Computed values

TiN(111) slab capped by a complete O plane in place of the next N plane, with one O–H bond per three capping O atoms, C atom (in C2H7N, which has no bond to the surface; bonded to 3 H and N; one of 2 alike) of reacted Sn(NMe2)4 (split into C6H20N3Sn (with H2 from the slab, with no bond to the surface) and C2H7N (with H from the slab, with no bond to the surface)), adsorbate coverage of 1.08 per nm² by r²SCAN ΔSCF on r²SCAN+rVV10 geometries (remark: not checked against measurements; an idealized termination; other products may be lower) -> C 1s initial-state CLS (vs. C bonded to 3 H and N in gas-phase TDMASn, adsorbate-free surface work function added) -0.25 eV